{"formula": "reaction CoCp2(g) + SiCl4(g) + 3 H2(g) → CoSi(s) + 2 CpH(g) + 4 HCl(g)", "xc": "rev-vdW-DF2", "remark": "this method missed its lab check, putting depositions too far uphill", "electronic reaction energy [eV]": 1.39, "reaction free energy with each gas at 1 bar (200 °C) [eV]": 0.64, "reaction free energy with each gas at 1 bar (300 °C) [eV]": 0.45, "reaction free energy with each gas at 1 bar (400 °C) [eV]": 0.27}
{"formula": "the reaction Hf(N(CH3)2)(Cp)* → Hf(N(CH3)2)* + (Cp)* on Hf/N-terminated HfN(100)", "xc": "harmonic transition-state theory on r2SCAN+rVV10//rev-vdW-DF2", "remark": "the same calculation in rev-vdW-DF2 missed its lab check on barriers; close to its periodic image, so may depend on the cell's size", "log10 of the forward rate constant in s⁻¹ (200 °C)": -8.0, "log10 of the forward rate constant in s⁻¹ (300 °C)": -4.3, "log10 of the forward rate constant in s⁻¹ (400 °C)": -1.6, "log10 of the backward rate constant in s⁻¹ (300 °C, per site at unit coverages)": 6.0}
{"formula": "reaction Al(C2H5)2* + NiCl2* → Al(C2H5)2Cl* + NiCl* on the Al-terminated NiAl(100) surface", "xc": "rev-vdW-DF2", "Ni-Cl distance in the transition state (breaking bond) [Å]": 3.85, "Al-Cl distance in the transition state (forming bond) [Å]": 3.50, "magnitude of the transition state's imaginary frequency (rigid slab) [cm-1]": 41, "zero-point correction to the forward barrier [eV]": 0.00}
{"formula": "Li_Zr in a-Cu50Zr50", "case": "mean over sites", "xc": "r2SCAN", "remark": "this method missed its lab check; a learned potential made the glass; only 1 site gave a value; sites were chosen for an easy hop of the host's atom", "activation energy of the vacancy hop relative to Zr's own (barrier difference less binding) [eV]": 0.04}
{"formula": "gaseous Mo(CO)4(py)", "case": "name: tetracarbonyl(pyridine)molybdenum", "xc": "ωB97X-D3(BJ)", "Hirshfeld charge on the Mo atom [e]": 0.27, "least positive Hirshfeld charge on one carbonyl ligand [e]": -0.18, "most positive Hirshfeld charge on one carbonyl ligand [e]": -0.09, "Hirshfeld charge on the pyridine ligand [e]": 0.23}
{"formula": "amorphous In-Zn-O with In:Zn = 5:1", "case": "O atom (neighbours In at 2.17 Å (which has 6 O), In at 2.18 Å (4 O), In at 2.21 Å (6 O), In at 2.25 Å (5 O); 2.41 Å from the defect) at an O vacancy (charge 0; the missing O was bonded to 4 In; nearest metals In at 1.9 Å, In at 1.9 Å, In at 2.3 Å, In at 2.4 Å and In at 3.8 Å)", "xc": "HSE06 ΔSCF on r2SCAN geometries", "remark": "not checked against measurements; a learned potential made the glass; it may ionize in a larger cell", "core-level O 1s binding-energy shift (relative to its element's mean in the defect-free film) [eV]": 0.37}
{"formula": "β-Ga2O3", "case": "Zn–Li complex (Zn(Ga)–Li(i)), charge +2, spin 1, on the Ga site with 4 O at a mean 1.84 Å, about Cs symmetry, nucleus: Ga with 6 O at 1.92 to 2.06 Å, 2.02 Å from the atom with the most spin, mean of 2 alike", "xc": "HSE06", "remark": "the isotropic part lacks core polarization", "principal ⁶⁹Ga hyperfine value (smallest in size) [MHz]": -28.6, "principal ⁶⁹Ga hyperfine value (middle in size) [MHz]": -29.1, "principal ⁶⁹Ga hyperfine value (largest in size) [MHz]": -29.4}
{"formula": "amorphous In-Ga-O with In:Ga = 1:5", "case": "O atom (bonded to 1 In and 2 Ga at 1.86 to 2.07 Å), defect-free, quenched sample 8", "xc": "r2SCAN with semicore states", "remark": "such values missed their lab check; a learned potential made the glass", "quadrupole coupling C_Q of ¹⁷O [MHz]": 5.04}
{"formula": "In2O3 (amorphous)", "case": "O atom (bonded to 4 In; 3.61 Å from the defect) at interstitial H (charge +1; as a hydroxyl; nearest metals In at 2.4 Å, In at 2.7 Å, In at 2.8 Å, In at 2.9 Å and In at 3.7 Å)", "xc": "LAK on r2SCAN geometries", "remark": "such values missed their lab check; a learned potential made the glass; the sign means little, as η is near 1", "quadrupole coupling C_Q of ¹⁷O [MHz]": 1.48}
{"formula": "Si3H8/IrSi(011) (b < a < c setting, Si-terminated) with 8.9 Cl/nm² preadsorbed", "case": "1.57 nm² cell", "xc": "rev-vdW-DF2", "longest Si-H bond length within the adsorbate [Å]": 1.50, "Si-Si bond length within the adsorbate [Å]": 2.35}
{"formula": "Se2W", "case": "primary Se recoil, 2H polytype, bonded to 3 W, 150-atom cell at 0 K, at r2SCAN+rVV10's lattice, kicked along [-0.11 -0.89 1 -0.55], 104° from pointing at a bonded neighbour, on a line that passes 1.2 Å from the Se atom 4.9 Å ahead, one trajectory after a recoil of 11.9 eV", "xc": "r2SCAN molecular dynamics", "number of vacant Se sites left": 1, "number of vacant W sites left": 0.00, "number of atoms left out of place (interstitial, shifted or on another element's site)": 1, "number of atoms that took a like atom's site": 0.00, "final distance of the struck atom from its site [Å]": 5.9}
{"formula": "alpha-Al2O3", "sg": "R-3c", "case": "C on Al's site next to Si on Al's site, charge -1, spin 1/2, about C1 symmetry, nucleus: C with 2 O at 1.41 to 1.43 Å and 1 Si at 1.79 Å, part of the defect and with the most spin", "xc": "r2SCAN on HSE06 geometries", "remark": "in a test radical the isotropic part was over 25% off the all-electron value", "isotropic ¹³C hyperfine coupling a [MHz]": 504, "axial ¹³C hyperfine coupling b (A∥ = a + 2b) [MHz]": 79.4}